Compound & Space group & Case & Theory & Remark & Surface formation energy [J/m2] \\
\hline
La2NiI(0001) & P6_3/mmc & another cut, no spin & r2SCAN+rVV10 & - & 0.59 \\
trinickel tetrasulfide(0001) & P-3m1 & no spin & DFT (PBE) & - & 0.07 \\
SrNi2B2C(101) & I4/mmm & no spin & r2SCAN meta-GGA & - & 1.42 \\
Cs2Zn5O6(001) & F222 & another cut & r2SCAN+rVV10 & may be polar & 0.99 \\
CeOs3(221) & Pm-3m & - & DFT (PBE) & - & 0.99 \\
PdCuPb & P63/mmc & (10-11) surface & r2SCAN+rVV10 & perhaps lowered by a distortion & 0.72 \\
BaPtCd(100) & Pnma & - & DFT (PBE) & - & 0.58 \\
AuMo6S8(11-20) & R-3 & - & r2SCAN meta-GGA & - & 0.57 \\
Pd3H4(100) & Fm-3m & - & r2SCAN+rVV10 & - & 1.04 \\
AcSi2P2N7(010) & Pmn2_1 & - & r2SCAN meta-GGA & - & 1.91 \\
SrAl2Si2(001) & I4/mmm & another cut & r2SCAN meta-GGA & - & 0.98 \\
hR24-tungsten triboride(10-14) & R-3m & - & r2SCAN meta-GGA & - & 3.41 \\
BaAuGe & P63/mmc & (10-12) surface & DFT (PBE) & - & 0.51 \\
CsMgPt5Bi2(001) & P4/mmm & another cut & r2SCAN+rVV10 & - & 0.59 \\
B20 PtGa(110) & - & - & r2SCAN meta-GGA & - & 1.31 \\
cubic yttrium oxyfluoride(110) & F-43m & - & r2SCAN meta-GGA & - & 1.10 \\
Y8Sb7(100) & Fm-3m & - & r2SCAN meta-GGA & - & 0.59 \\
CaAuBi(110) & F-43m & - & DFT (PBE) & - & 0.61 \\
Hf2ReAu & Fm-3m & (111) surface & r2SCAN+rVV10 & - & 2.31 \\
ThIr3B2(10-11) & P6/mmm & - & r2SCAN+rVV10 & - & 2.14 \\
ordered Mg0.75Zn0.25Pt(001) & P4/mmm & another cut & r2SCAN meta-GGA & - & 1.92 \\
AuGa2 & Fm-3m & (331) surface & DFT (PBE) & - & 0.63 \\
BaPt(110) & Pm-3m & - & r2SCAN+rVV10 & - & 0.74 \\
LaOsSi(001) & P4/nmm & - & r2SCAN meta-GGA & - & 0.42 \\
LaPt3B & Pm-3m & (211) surface & r2SCAN+rVV10 & perhaps lowered by a distortion & 1.00 \\
Zr2TlN MAX phase(10-13) & - & - & r2SCAN+rVV10 & - & 1.76 \\
Sr2PdAu(110) & Fm-3m & - & r2SCAN meta-GGA & - & 0.60 \\
Sc3AlN & Pm-3m & (100) surface & r2SCAN meta-GGA & - & 1.52 \\
Pd3Pb & Pm-3m & (111) surface & r2SCAN meta-GGA & - & 1.12 \\
NbIrGe & Pnma & (101) surface & r2SCAN meta-GGA & - & 2.18 \\
PdSn3(100) & Cmce & - & r2SCAN+rVV10 & - & 0.57 \\
LiPr2Ni2(310) & P4/mbm & no spin & r2SCAN meta-GGA & - & 0.95 \\